- AlLi4N6SiSr2Y (#8): DD-RSH-CAM with spin-orbit coupling calculated difference between the lowest direct and fundamental band gaps (E_dir − Eg) in DD-RSH-CAM 0.27 eV
- CuF20In4Sb (#2): HSE06+D3 (remark: the magnetic order is undecided) magnetization M 0.00 μB per atom
- FeIn2CrO6 (R3): HSE06 calculated band-gap energy 3.23 eV
- GeRhS3SeTl (#148): HSE06 calculated minimum direct band gap 1.66 eV, calculated SOC-corrected band gap 1.49 eV
- Rb2ZnH4 (Pnma): r2SCAN heat of formation -0.33 eV atom⁻¹
- Sb2Tc (#58): PBEsol G-modulus 54 GPa, Young's modulus 140 GPa
- Al7CsGe2Si9Th6 (#187): r2SCAN heat of formation -0.49 eV atom⁻¹
- HfO6Si2 (#15), (11-1) surface plane: r2SCAN specific surface energy 1.07 J/m2
- In2Ni3Sr (#191): r2SCAN V/N 18.2 Å3/atom
- As3Ge5Pt8Se8 (#1): r2SCAN energy above the convex hull of competing phases 52 meV atom⁻¹, atomization energy per atom 4.42 eV atom⁻¹, N(EF) 0.36 per eV per atom
- CsIn4Ta6Ti4 (#123): PBEsol G-modulus 17 GPa, Young's modulus 46 GPa
- AuRhS2 (#160): r²SCAN+rVV10 heat of formation -0.29 eV atom⁻¹